Relaxed structures from a DFT study of these cases:
- MoCl5 adsorbed on a full inhibitor layer of benzoic acid (bound by PhCOOH → C7H5O2* + ½ H2; 5.6 per nm²) on bare TiN(100)
- the reaction MoCl5 → MoCl4* + Cl* at a full inhibitor layer of benzoic acid (bound by PhCOOH → C7H5O2* + ½ H2; 5.6 per nm²) on bare TiN(100)
- the reaction [C7H5O2]* + MoCl5 → Cl* + [C7H5O2]MoCl4* at a full inhibitor layer of benzoic acid (bound by PhCOOH → C7H5O2* + ½ H2; 5.6 per nm²) on bare TiN(100)
- MoCl5 adsorbed on a full inhibitor layer of benzoic acid (bound by PhCOOH → C7H5O2* + ½ H2; 5.6 per nm²), less one molecule per cell, on bare TiN(100)
- the reaction MoCl5 → MoCl4* + Cl* at a full inhibitor layer of benzoic acid (bound by PhCOOH → C7H5O2* + ½ H2; 5.6 per nm²), less one molecule per cell, on bare TiN(100)

They can include metastable forms and reference structures, such as a clean host or a free molecule. Learned potentials proposed many of the starting structures, and made any amorphous part.

A slab (C63H45N80O18Ti80), relaxed in r2SCAN+rVV10 with the first 80 atoms held:
286
Lattice="13.3585 0 0 0 13.3585 0 0 0 27.5" pbc="T T F"
N 0 0 6
N 6.679 0 6
Ti 4.676 0.668 6
Ti 11.355 0.668 6
N 2.672 1.336 6
N 9.351 1.336 6
Ti 0.668 2.004 6
Ti 7.347 2.004 6
N 5.343 2.672 6
N 12.023 2.672 6
Ti 3.34 3.34 6
Ti 10.019 3.34 6
N 1.336 4.008 6
N 8.015 4.008 6
Ti 6.011 4.676 6
Ti 12.691 4.676 6
N 4.008 5.343 6
N 10.687 5.343 6
Ti 2.004 6.011 6
Ti 8.683 6.011 6
N 0 6.679 6
N 6.679 6.679 6
Ti 4.676 7.347 6
Ti 11.355 7.347 6
N 2.672 8.015 6
N 9.351 8.015 6
Ti 0.668 8.683 6
Ti 7.347 8.683 6
N 5.343 9.351 6
N 12.023 9.351 6
Ti 3.34 10.019 6
Ti 10.019 10.019 6
N 1.336 10.687 6
N 8.015 10.687 6
Ti 6.011 11.355 6
Ti 12.691 11.355 6
N 4.008 12.023 6
N 10.687 12.023 6
Ti 2.004 12.691 6
Ti 8.683 12.691 6
Ti 0 0 8.112
Ti 6.679 0 8.112
N 4.676 0.668 8.112
N 11.355 0.668 8.112
Ti 2.672 1.336 8.112
Ti 9.351 1.336 8.112
N 0.668 2.004 8.112
N 7.347 2.004 8.112
Ti 5.343 2.672 8.112
Ti 12.023 2.672 8.112
N 3.34 3.34 8.112
N 10.019 3.34 8.112
Ti 1.336 4.008 8.112
Ti 8.015 4.008 8.112
N 6.011 4.676 8.112
N 12.691 4.676 8.112
Ti 4.008 5.343 8.112
Ti 10.687 5.343 8.112
N 2.004 6.011 8.112
N 8.683 6.011 8.112
Ti 0 6.679 8.112
Ti 6.679 6.679 8.112
N 4.676 7.347 8.112
N 11.355 7.347 8.112
Ti 2.672 8.015 8.112
Ti 9.351 8.015 8.112
N 0.668 8.683 8.112
N 7.347 8.683 8.112
Ti 5.343 9.351 8.112
Ti 12.023 9.351 8.112
N 3.34 10.019 8.112
N 10.019 10.019 8.112
Ti 1.336 10.687 8.112
Ti 8.015 10.687 8.112
N 6.011 11.355 8.112
N 12.691 11.355 8.112
Ti 4.008 12.023 8.112
Ti 10.687 12.023 8.112
N 2.004 12.691 8.112
N 8.683 12.691 8.112
Ti 11.348 0.642 10.214
Ti 4.663 0.663 10.226
N 2.673 1.333 10.249
N 9.348 1.337 10.248
Ti 0.68 1.972 10.204
Ti 7.341 2.006 10.227
N 12.021 2.672 10.225
Ti 3.364 3.335 10.219
Ti 9.996 3.343 10.219
N 1.339 4.007 10.224
Ti 6.018 4.673 10.228
Ti 12.68 4.707 10.202
N 4.011 5.342 10.249
N 10.686 5.346 10.249
Ti 2.012 6.037 10.211
Ti 8.696 6.016 10.226
Ti 4.684 7.343 10.235
Ti 11.355 7.358 10.221
Ti 0.666 8.681 10.245
Ti 7.353 8.678 10.227
Ti 3.339 10.002 10.237
Ti 10.018 10.038 10.238
Ti 6.007 11.358 10.227
Ti 12.693 11.359 10.248
Ti 2.001 12.68 10.223
Ti 8.675 12.694 10.235
N 6.673 0.003 10.261
N 5.347 2.667 10.257
N 8.013 4.012 10.255
N 0.001 6.688 10.253
N 6.686 6.675 10.261
N 2.675 8.016 10.268
N 9.356 8.024 10.261
N 5.348 9.348 10.26
N 12.023 9.36 10.263
N 1.335 10.68 10.267
N 8.01 10.689 10.262
N 4.003 12.014 10.26
N 10.684 12.023 10.271
N 13.357 13.351 10.255
Ti 12.022 2.674 12.191
Ti 1.337 4.006 12.191
N 4.639 0.655 12.298
N 11.382 0.69 12.284
N 0.65 2.04 12.28
N 7.371 2.02 12.292
N 3.326 3.336 12.345
N 10.034 3.341 12.344
N 12.713 4.643 12.274
N 5.99 4.659 12.298
N 1.975 5.992 12.273
N 8.721 6.027 12.297
N 4.706 7.343 12.316
N 11.361 7.344 12.255
N 7.371 8.656 12.291
N 3.36 9.978 12.303
N 9.997 10.057 12.304
N 5.989 11.38 12.296
N 1.996 12.691 12.256
N 8.649 12.691 12.31
Ti 0.012 0.009 12.374
Ti 6.659 0.012 12.378
Ti 2.656 1.344 12.361
Ti 9.348 1.35 12.352
Ti 5.331 2.669 12.373
Ti 8.032 4.011 12.368
Ti 4.012 5.332 12.353
Ti 10.708 5.336 12.358
Ti 6.694 6.663 12.377
Ti 13.346 6.68 12.367
Ti 2.682 7.987 12.396
Ti 9.367 8.018 12.377
N 0.668 8.676 12.373
Ti 5.355 9.337 12.372
Ti 12.02 9.372 12.376
Ti 1.336 10.668 12.387
Ti 8.003 10.699 12.377
N 12.689 11.365 12.38
Ti 3.992 12.017 12.374
Ti 10.678 12.054 12.401
O 9.541 1.114 14.346
O 3.74 5.545 14.348
O 0.301 0.262 14.395
O 6.505 0.346 14.394
O 2.318 1.257 14.376
O 5.509 2.364 14.379
O 7.928 4.351 14.377
O 11.106 5.328 14.385
O 6.844 6.327 14.399
O 13.072 6.425 14.398
O 2.81 7.593 14.445
O 9.7 8.16 14.403
O 11.68 9.226 14.366
O 5.695 9.464 14.374
O 7.677 10.528 14.384
O 1.692 10.796 14.391
O 3.683 11.841 14.387
O 10.482 12.43 14.449
C 12.168 5.729 14.949
C 10.008 0.119 14.981
C 1.299 0.793 14.972
C 6.038 1.375 14.97
C 7.418 5.35 14.964
C 3.186 6.504 14.967
C 10.694 8.706 14.968
C 6.701 9.96 14.963
C 2.713 11.272 14.973
H 11.621 3.336 16.049
H 3.071 4.148 16.241
H 9.185 2.224 16.424
H 9.451 4.45 16.431
C 12.378 5.325 16.361
C 7.52 5.369 16.444
C 2.999 6.283 16.424
C 6.734 9.875 16.441
C 9.99 0.24 16.461
C 1.288 0.862 16.453
C 6.105 1.428 16.451
H 4.956 8.706 16.538
C 10.748 8.737 16.45
H 12.394 10.098 16.451
C 2.763 11.167 16.451
H 3.207 1.805 16.566
H 5.367 3.437 16.556
H 1.063 9.88 16.554
H 8.526 11.025 16.614
H 4.488 12.414 16.624
H 6.867 12.797 16.63
H 12.769 13.213 16.623
H 5.65 6.368 16.724
H 9.081 7.428 16.73
C 12.037 4.035 16.769
H 10.759 11.635 16.785
C 3.005 4.982 16.93
H 13.202 7.217 16.935
H 2.851 8.358 16.886
C 2.373 1.413 17.134
C 9.54 1.419 17.055
C 5.707 2.582 17.127
C 8.655 4.836 17.054
C 5.736 9.178 17.117
C 11.726 9.516 17.073
C 1.809 10.411 17.13
C 0.229 0.304 17.168
C 6.548 0.32 17.17
C 6.512 5.939 17.215
C 9.852 8.004 17.222
C 7.753 10.498 17.158
C 3.757 11.83 17.166
C 12.918 6.228 17.274
C 2.884 7.36 17.295
C 10.412 12.541 17.261
C 12.248 3.649 18.085
C 2.927 4.774 18.297
C 9.517 1.532 18.437
H 12.026 2.635 18.39
C 8.78 4.881 18.434
C 2.397 1.398 18.52
C 5.749 2.62 18.513
C 5.755 9.11 18.5
C 11.801 9.562 18.455
C 1.861 10.313 18.512
C 7.763 10.435 18.542
C 3.792 11.747 18.548
C 0.251 0.311 18.554
C 6.576 0.357 18.555
C 6.613 5.924 18.6
C 13.049 5.864 18.604
C 9.951 8.03 18.606
C 10.381 12.655 18.642
H 2.898 3.767 18.683
C 2.839 7.148 18.666
H 9.136 2.436 18.891
H 9.697 4.539 18.899
H 12.529 10.207 18.93
H 3.272 1.764 19.042
H 5.446 3.521 19.031
C 12.731 4.571 19.008
H 4.973 8.572 19.02
H 1.145 9.691 19.033
H 8.559 10.918 19.093
H 4.56 12.276 19.096
H 6.926 12.85 19.104
H 12.786 13.235 19.105
C 9.936 0.474 19.233
C 1.334 0.859 19.232
C 6.178 1.506 19.228
C 7.745 5.396 19.209
C 2.872 5.854 19.169
H 5.808 6.332 19.198
H 9.25 7.461 19.2
C 10.921 8.806 19.224
C 6.766 9.739 19.215
C 2.847 10.985 19.223
H 0.065 6.583 19.321
H 2.766 7.995 19.336
H 10.711 11.823 19.254
H 12.871 4.277 20.043
H 2.827 5.685 20.24
H 9.904 0.563 20.314
H 1.361 0.839 20.316
H 6.207 1.538 20.313
H 7.834 5.409 20.291
H 10.982 8.836 20.307
H 6.779 9.688 20.299
H 2.881 10.912 20.305

A slab (C63H45N80O18Ti80), relaxed in r2SCAN+rVV10 with the first 80 atoms held:
286
Lattice="13.3585 0 0 0 13.3585 0 0 0 27.5" pbc="T T F"
N 0 0 6
N 6.679 0 6
Ti 4.676 0.668 6
Ti 11.355 0.668 6
N 2.672 1.336 6
N 9.351 1.336 6
Ti 0.668 2.004 6
Ti 7.347 2.004 6
N 5.343 2.672 6
N 12.023 2.672 6
Ti 3.34 3.34 6
Ti 10.019 3.34 6
N 1.336 4.008 6
N 8.015 4.008 6
Ti 6.011 4.676 6
Ti 12.691 4.676 6
N 4.008 5.343 6
N 10.687 5.343 6
Ti 2.004 6.011 6
Ti 8.683 6.011 6
N 0 6.679 6
N 6.679 6.679 6
Ti 4.676 7.347 6
Ti 11.355 7.347 6
N 2.672 8.015 6
N 9.351 8.015 6
Ti 0.668 8.683 6
Ti 7.347 8.683 6
N 5.343 9.351 6
N 12.023 9.351 6
Ti 3.34 10.019 6
Ti 10.019 10.019 6
N 1.336 10.687 6
N 8.015 10.687 6
Ti 6.011 11.355 6
Ti 12.691 11.355 6
N 4.008 12.023 6
N 10.687 12.023 6
Ti 2.004 12.691 6
Ti 8.683 12.691 6
Ti 0 0 8.112
Ti 6.679 0 8.112
N 4.676 0.668 8.112
N 11.355 0.668 8.112
Ti 2.672 1.336 8.112
Ti 9.351 1.336 8.112
N 0.668 2.004 8.112
N 7.347 2.004 8.112
Ti 5.343 2.672 8.112
Ti 12.023 2.672 8.112
N 3.34 3.34 8.112
N 10.019 3.34 8.112
Ti 1.336 4.008 8.112
Ti 8.015 4.008 8.112
N 6.011 4.676 8.112
N 12.691 4.676 8.112
Ti 4.008 5.343 8.112
Ti 10.687 5.343 8.112
N 2.004 6.011 8.112
N 8.683 6.011 8.112
Ti 0 6.679 8.112
Ti 6.679 6.679 8.112
N 4.676 7.347 8.112
N 11.355 7.347 8.112
Ti 2.672 8.015 8.112
Ti 9.351 8.015 8.112
N 0.668 8.683 8.112
N 7.347 8.683 8.112
Ti 5.343 9.351 8.112
Ti 12.023 9.351 8.112
N 3.34 10.019 8.112
N 10.019 10.019 8.112
Ti 1.336 10.687 8.112
Ti 8.015 10.687 8.112
N 6.011 11.355 8.112
N 12.691 11.355 8.112
Ti 4.008 12.023 8.112
Ti 10.687 12.023 8.112
N 2.004 12.691 8.112
N 8.683 12.691 8.112
Ti 11.345 0.647 10.213
Ti 4.664 0.667 10.226
N 2.674 1.337 10.247
Ti 0.679 1.975 10.202
Ti 7.344 2.007 10.239
N 12.019 2.672 10.226
Ti 3.367 3.342 10.228
Ti 9.992 3.338 10.226
N 1.339 4.008 10.227
Ti 6.014 4.673 10.241
Ti 12.68 4.705 10.203
N 10.685 5.343 10.247
Ti 2.013 6.033 10.216
Ti 8.694 6.013 10.227
Ti 4.685 7.341 10.236
Ti 11.357 7.354 10.22
Ti 0.665 8.677 10.239
Ti 7.352 8.678 10.228
Ti 3.342 10.005 10.229
Ti 10.017 10.032 10.228
Ti 6.007 11.36 10.226
Ti 12.695 11.36 10.237
Ti 2.003 12.683 10.218
Ti 8.674 12.697 10.234
N 6.673 0.005 10.259
N 9.348 1.336 10.266
N 5.347 2.669 10.267
N 8.011 4.011 10.263
N 4.011 5.344 10.266
N 0.002 6.685 10.258
N 6.686 6.675 10.262
N 2.675 8.016 10.254
N 9.355 8.021 10.26
N 5.349 9.349 10.26
N 12.024 9.357 10.257
N 1.336 10.68 10.259
N 8.01 10.689 10.259
N 4.004 12.017 10.26
N 10.684 12.022 10.253
N 13.357 13.353 10.256
Ti 12.02 2.675 12.195
Ti 1.339 4.005 12.195
N 4.638 0.655 12.293
N 11.381 0.688 12.279
N 0.647 2.039 12.269
N 7.372 2.016 12.31
N 12.709 4.639 12.274
N 5.986 4.663 12.31
N 1.978 5.991 12.287
N 8.721 6.025 12.292
N 11.365 7.345 12.253
N 4.71 7.35 12.306
N 7.371 8.66 12.298
N 3.358 9.989 12.294
N 10.001 10.051 12.291
N 5.988 11.379 12.293
N 1.993 12.693 12.251
N 8.652 12.69 12.307
Ti 0.01 0.009 12.375
Ti 6.662 0.01 12.373
Ti 2.658 1.337 12.353
Ti 9.359 1.333 12.391
Ti 5.328 2.669 12.39
N 3.327 3.345 12.36
N 10.031 3.334 12.356
Ti 8.029 4.006 12.381
Ti 4.003 5.348 12.39
Ti 10.697 5.341 12.356
Ti 6.702 6.67 12.378
Ti 13.345 6.664 12.381
Ti 2.671 8.005 12.363
Ti 9.371 8.029 12.376
N 0.667 8.676 12.363
Ti 5.356 9.344 12.374
Ti 12.03 9.366 12.367
Ti 1.335 10.675 12.373
Ti 8.002 10.695 12.372
N 12.694 11.362 12.36
Ti 3.99 12.012 12.376
Ti 10.683 12.032 12.361
O 2.287 1.311 14.343
O 0.268 0.327 14.419
O 6.498 0.309 14.381
O 9.62 1.015 14.441
O 5.47 2.311 14.409
O 7.866 4.339 14.385
O 11.038 5.389 14.351
O 3.788 5.685 14.438
O 13.071 6.341 14.424
O 6.876 6.36 14.395
O 2.827 7.719 14.36
O 9.72 8.173 14.398
O 11.722 9.197 14.358
O 5.677 9.513 14.386
O 7.676 10.546 14.383
O 1.645 10.854 14.368
O 3.639 11.892 14.399
O 10.55 12.328 14.353
C 1.21 1 14.94
C 5.978 1.3 14.978
C 7.356 5.34 14.973
C 12.102 5.72 14.961
C 3.3 6.722 14.98
C 10.763 8.624 14.958
C 6.674 10.037 14.968
C 2.598 11.44 14.964
C 10.134 13.347 14.978
H 2.554 3.008 16.038
C 1.087 1.478 16.334
H 10.258 4.407 16.371
C 12.182 5.343 16.392
C 10.911 8.463 16.423
H 2.203 8.672 16.433
H 12.962 9.058 16.393
H 0.449 10.872 16.427
H 11.016 11.285 16.403
C 2.454 11.609 16.43
C 5.972 1.262 16.461
H 8.028 3.291 16.542
C 7.329 5.306 16.455
C 3.255 6.806 16.463
C 6.67 10.051 16.451
C 10.274 13.293 16.456
H 4.598 2.877 16.632
H 6.56 7.295 16.647
H 4.62 9.46 16.597
H 8.72 10.637 16.587
H 7.342 12.978 16.567
H 0.742 6.232 16.693
H 8.927 7.732 16.707
H 4.401 12.453 16.702
H 9.635 1.947 16.786
C 1.91 2.522 16.761
H 4.305 4.973 16.775
H 12.925 0.08 16.882
C 11.114 4.664 16.982
C 12.137 8.757 17.024
C 1.26 11.23 17.048
C 10.738 12.113 17.043
C 6.746 0.319 17.138
C 7.733 4.153 17.126
C 2.639 7.908 17.065
C 7.829 10.386 17.148
C 0.211 0.874 17.23
C 5.185 2.158 17.181
C 13.286 5.699 17.162
C 6.902 6.417 17.18
C 9.86 7.98 17.193
C 5.513 9.717 17.152
C 3.484 12.156 17.191
C 9.959 1.028 17.258
C 3.814 5.809 17.256
C 1.889 2.916 18.085
C 11.15 4.365 18.332
H 2.505 3.743 18.409
C 2.593 8.01 18.445
C 12.292 8.596 18.39
C 1.113 11.366 18.418
C 10.838 12.012 18.422
C 6.749 0.295 18.525
C 7.723 4.116 18.511
C 13.315 5.399 18.514
C 5.513 9.736 18.539
C 7.835 10.375 18.533
C 10.066 0.925 18.637
C 0.216 1.256 18.563
C 5.167 2.111 18.566
C 3.769 5.917 18.64
C 6.908 6.383 18.566
C 10.018 7.823 18.562
C 3.332 12.291 18.565
H 10.308 3.868 18.792
H 13.254 8.785 18.848
H 2.137 8.881 18.901
H 0.175 11.099 18.887
H 11.176 11.083 18.865
C 1.063 2.265 18.994
H 8.002 3.204 19.025
H 7.364 12.93 19.044
H 4.539 2.795 19.123
C 12.246 4.736 19.101
H 0.813 5.692 19.107
H 6.573 7.251 19.12
H 4.604 9.503 19.077
H 8.746 10.613 19.067
C 5.959 1.19 19.24
C 7.321 5.234 19.234
C 3.162 7.014 19.236
H 9.195 7.443 19.154
C 11.23 8.136 19.162
C 6.675 10.058 19.231
C 2.153 11.89 19.179
H 4.142 12.704 19.15
C 10.487 13.096 19.222
H 12.921 0.755 19.264
H 9.819 1.772 19.265
H 4.236 5.156 19.254
H 1.064 2.566 20.036
H 12.266 4.507 20.162
H 11.359 7.993 20.229
H 5.956 1.163 20.324
H 7.318 5.206 20.318
H 3.137 7.1 20.317
H 6.676 10.064 20.316
H 2.034 12.009 20.251
H 10.554 13.019 20.302

A slab (C63Cl5H45MoN80O18Ti80, net moment 2.5 μB), relaxed in r2SCAN+rVV10 with the first 80 atoms held:
292
Lattice="13.3585 0 0 0 13.3585 0 0 0 32.5" pbc="T T F"
N 0 0 6
N 6.679 0 6
Ti 4.676 0.668 6
Ti 11.355 0.668 6
N 2.672 1.336 6
N 9.351 1.336 6
Ti 0.668 2.004 6
Ti 7.347 2.004 6
N 5.343 2.672 6
N 12.023 2.672 6
Ti 3.34 3.34 6
Ti 10.019 3.34 6
N 1.336 4.008 6
N 8.015 4.008 6
Ti 6.011 4.676 6
Ti 12.691 4.676 6
N 4.008 5.343 6
N 10.687 5.343 6
Ti 2.004 6.011 6
Ti 8.683 6.011 6
N 0 6.679 6
N 6.679 6.679 6
Ti 4.676 7.347 6
Ti 11.355 7.347 6
N 2.672 8.015 6
N 9.351 8.015 6
Ti 0.668 8.683 6
Ti 7.347 8.683 6
N 5.343 9.351 6
N 12.023 9.351 6
Ti 3.34 10.019 6
Ti 10.019 10.019 6
N 1.336 10.687 6
N 8.015 10.687 6
Ti 6.011 11.355 6
Ti 12.691 11.355 6
N 4.008 12.023 6
N 10.687 12.023 6
Ti 2.004 12.691 6
Ti 8.683 12.691 6
Ti 0 0 8.112
Ti 6.679 0 8.112
N 4.676 0.668 8.112
N 11.355 0.668 8.112
Ti 2.672 1.336 8.112
Ti 9.351 1.336 8.112
N 0.668 2.004 8.112
N 7.347 2.004 8.112
Ti 5.343 2.672 8.112
Ti 12.023 2.672 8.112
N 3.34 3.34 8.112
N 10.019 3.34 8.112
Ti 1.336 4.008 8.112
Ti 8.015 4.008 8.112
N 6.011 4.676 8.112
N 12.691 4.676 8.112
Ti 4.008 5.343 8.112
Ti 10.687 5.343 8.112
N 2.004 6.011 8.112
N 8.683 6.011 8.112
Ti 0 6.679 8.112
Ti 6.679 6.679 8.112
N 4.676 7.347 8.112
N 11.355 7.347 8.112
Ti 2.672 8.015 8.112
Ti 9.351 8.015 8.112
N 0.668 8.683 8.112
N 7.347 8.683 8.112
Ti 5.343 9.351 8.112
Ti 12.023 9.351 8.112
N 3.34 10.019 8.112
N 10.019 10.019 8.112
Ti 1.336 10.687 8.112
Ti 8.015 10.687 8.112
N 6.011 11.355 8.112
N 12.691 11.355 8.112
Ti 4.008 12.023 8.112
Ti 10.687 12.023 8.112
N 2.004 12.691 8.112
N 8.683 12.691 8.112
Ti 11.351 0.643 10.213
Ti 4.665 0.665 10.223
N 9.352 1.339 10.249
Ti 0.691 2.001 10.206
Ti 7.346 2.005 10.223
N 12.021 2.673 10.228
Ti 3.337 3.343 10.222
Ti 9.999 3.35 10.219
Ti 6.015 4.67 10.229
Ti 12.707 4.697 10.204
Ti 2.004 6.006 10.222
Ti 8.689 6.019 10.222
N 0.002 6.69 10.25
Ti 4.681 7.343 10.233
Ti 11.351 7.358 10.218
Ti 0.672 8.683 10.238
Ti 7.353 8.676 10.226
Ti 3.341 10.004 10.231
Ti 10.017 10.041 10.235
Ti 6.007 11.358 10.223
Ti 12.69 11.353 10.236
Ti 1.998 12.677 10.219
Ti 8.675 12.696 10.233
N 6.673 0.004 10.262
N 2.674 1.332 10.253
N 5.34 2.668 10.261
N 1.34 4.007 10.254
N 8.012 4.013 10.253
N 4.009 5.341 10.254
N 10.69 5.346 10.253
N 6.683 6.675 10.265
N 2.674 8.008 10.272
N 9.355 8.025 10.262
N 5.348 9.347 10.259
N 12.023 9.358 10.261
N 1.335 10.679 10.265
N 8.01 10.689 10.261
N 4.004 12.015 10.259
N 10.683 12.025 10.271
N -0.001 13.356 10.255
N 0.653 2.017 12.238
Ti 12.025 2.678 12.2
N 12.691 4.659 12.239
N 11.351 7.356 12.24
N 1.995 12.679 12.239
N 4.641 0.652 12.292
N 11.385 0.688 12.278
N 7.37 2.021 12.287
N 3.332 3.33 12.337
N 10.035 3.348 12.344
N 5.989 4.657 12.291
N 1.975 5.995 12.273
N 8.723 6.027 12.293
N 4.71 7.348 12.304
N 7.371 8.654 12.291
N 3.359 9.974 12.295
N 9.995 10.063 12.298
N 5.988 11.381 12.287
N 8.651 12.694 12.311
Ti 0.002 0 12.382
Ti 6.662 0.014 12.388
Ti 2.66 1.334 12.377
Ti 9.349 1.351 12.357
Ti 5.335 2.666 12.384
Ti 1.316 3.999 12.448
Ti 8.033 4.009 12.371
Ti 4.01 5.328 12.363
Ti 10.702 5.34 12.374
Ti 6.698 6.664 12.394
Ti 13.351 6.686 12.363
Ti 2.685 7.995 12.408
Ti 9.369 8.024 12.389
N 0.67 8.68 12.362
Ti 5.355 9.333 12.374
Ti 12.02 9.375 12.377
Ti 1.339 10.669 12.393
Ti 8.002 10.701 12.379
N 12.691 11.367 12.365
Ti 3.997 12.012 12.38
Ti 10.67 12.057 12.411
O 2.352 1.124 14.337
O 9.601 1.147 14.33
O 3.835 5.597 14.326
O 13.006 6.58 14.329
O 0.288 0.25 14.352
O 6.524 0.363 14.382
O 5.496 2.36 14.377
O 7.888 4.309 14.352
O 11.081 5.428 14.37
O 6.864 6.307 14.398
O 2.833 7.604 14.436
O 9.692 8.222 14.398
O 11.669 9.284 14.354
O 5.683 9.471 14.362
O 7.655 10.548 14.366
O 1.7 10.795 14.382
O 3.699 11.814 14.371
O 10.516 12.456 14.458
Cl 1.025 3.874 14.733
C 12.068 5.992 14.943
C 10.145 0.195 14.974
C 1.316 0.715 14.95
C 6.053 1.386 14.974
C 7.362 5.286 14.969
C 3.278 6.54 14.967
C 10.656 8.827 14.967
C 6.669 10.006 14.956
C 2.728 11.254 14.972
H 10.624 2.563 16.105
H 3.273 4.213 16.226
C 10.34 0.459 16.418
C 1.322 0.73 16.416
C 6.153 1.442 16.447
C 7.353 5.218 16.445
C 12.091 6.03 16.419
C 3.171 6.333 16.427
C 10.634 9.001 16.434
C 6.672 9.996 16.429
H 12.281 10.368 16.404
C 2.785 11.148 16.444
H 3.151 1.829 16.527
H 8.53 3.426 16.505
H 0.478 7.263 16.481
H 8.434 11.175 16.548
H 4.982 3.223 16.623
H 10.329 4.837 16.619
H 4.91 8.806 16.576
H 1.049 9.899 16.561
H 4.517 12.4 16.614
H 12.887 12.93 16.576
H 7.409 13.079 16.555
H 6.131 6.955 16.671
H 8.982 7.669 16.744
C 10.548 1.772 16.843
C 3.235 5.035 16.925
H 2.899 8.399 16.898
C 11.582 9.833 17.034
H 10.215 11.771 17.01
C 0.321 0.065 17.123
C 6.903 0.484 17.127
C 2.376 1.336 17.099
C 8.041 4.191 17.095
C 11.08 5.405 17.149
C 13.067 6.779 17.067
C 5.686 9.311 17.132
C 1.818 10.409 17.129
C 7.669 10.674 17.121
C 5.508 2.45 17.164
C 6.669 6.175 17.191
C 9.708 8.317 17.219
C 3.782 11.815 17.154
C 3.007 7.404 17.302
C 10.311 12.789 17.353
C 10.7 2.044 18.193
Cl 0.26 3.608 18.267
C 3.188 4.818 18.292
C 13.003 6.944 18.445
C 11.596 9.981 18.411
C 0.38 0.012 18.505
C 6.988 0.522 18.51
C 2.423 1.277 18.478
C 5.579 2.469 18.547
H 10.924 3.048 18.522
C 8.073 4.149 18.478
C 11.019 5.568 18.516
C 5.704 9.301 18.516
C 1.867 10.322 18.511
C 7.676 10.676 18.505
C 3.814 11.741 18.537
C 6.689 6.117 18.577
C 9.736 8.461 18.597
H 3.181 3.81 18.678
C 2.983 7.185 18.669
C 10.415 13.073 18.706
H 12.325 10.636 18.872
H 3.244 1.726 19.02
H 8.6 3.346 18.977
H 0.362 7.572 18.954
H 1.123 9.742 19.044
H 8.466 11.187 19.036
H 7.581 13.146 19.033
C 10.602 1.024 19.131
H 5.102 3.264 19.103
H 10.221 5.119 19.089
H 4.929 8.777 19.057
H 4.582 12.276 19.081
H 12.972 12.844 19.057
C 1.424 0.622 19.184
C 6.311 1.502 19.223
C 7.402 5.114 19.221
C 3.1 5.891 19.171
C 11.964 6.357 19.171
H 6.15 6.856 19.154
H 9.022 7.916 19.203
C 10.673 9.295 19.194
C 6.695 9.987 19.206
C 2.865 10.987 19.216
H 2.852 8.014 19.354
H 10.384 12.267 19.429
H 10.719 1.253 20.184
H 3.123 5.724 20.241
H 11.835 6.595 20.22
H 1.464 0.59 20.266
H 6.374 1.53 20.305
Mo 0.392 4.722 20.279
H 7.421 5.071 20.305
H 10.695 9.399 20.274
H 6.704 9.982 20.29
H 2.892 10.929 20.298
Cl 1.951 3.386 21.331
Cl 11.913 3.862 21.348
Cl 0.832 6.662 21.557
